DFT results

PBEsol+D3(BJ) run on Sn2Ge2SSe7 (P3m1), neutral Sn interstitial, 36-atom cell finished: calculated gap between filled and empty levels = 0.000 eV
r²SCAN run on yttrium scandium nitride (Y3Sc4N7) (R-3m), neutral interstitial yttrium, 42-atom simulation cell, with respect to the elemental phases (remark: doubtful: a label or description may not fit the structure that was computed) finished: defect formation energy = 6.2 eV
vdW-DF3-opt2 run on PbClBr(110) surface (Pnma), 7.8 Å thick film finished: ionization energy = 6.9 eV
HSE06 run on lanthanum iridium rhodium antimonide (LaIrRhSb2) (P4/nmm) (remark: doubtful: it includes the strain energy of another functional's geometry) finished: energy of formation = -1.0 eV/atom
SevenNet-l3i5 (machine-learned potential) run on MgB2S4 (I4/m), neutral missing boron atom, 56-atom simulation cell, with respect to the elemental phases finished: defect formation energy = 0.5 eV
r²SCAN run on FeAl6 (Cmcm), Sb substituting for Fe, 1 in 4 (remark: doubtful) finished: substitution energy = 4.1 eV
vdW-DF2 run on In7GaAs7Sb (Cm), neutral missing indium atom (site 4 of 5), 32-atom simulation cell, with respect to the elemental phases (remark: doubtful: it includes the strain energy of another functional's geometry) finished: defect formation energy = 1.2 eV
LDA run on vanadium molybdenum antimonide (V3Mo3Sb2) (R32), (10-10) facet, 10.1 Å thick film finished: density of states within about 0.2 eV of the Fermi level = 0.882 states/eV per atom
r²SCAN run on Rh-Ni-Ga compound Rh3NiGa2 (P4/mmm), (110) facet, 4.2 Å thick film finished: work function = 4.8 eV
HSE06 run on Cu2ZnSiS2Te2 (Fmm2), arsenic substitutional on sulfur, on 1 of 8 sublattice sites finished: calculated widest gap near the Fermi level = 0.915 eV, calculated gap between filled and empty levels = 0.000 eV
r²SCAN+D3(BJ)-ATM run on chalcopyrite CdSnP2 (I-42d), scandium substitutional on cadmium, on 1 of 8 sublattice sites finished: substitution energy = -0.9 eV
HSE06 run on indium gallium aluminum phosphide (In4Ga3AlP8) (Pm), neutral indium on the gallium site (site 2 of 3), 32-atom host supercell finished: calculated widest gap near the Fermi level = 1.802 eV, calculated gap between filled and empty levels = 1.802 eV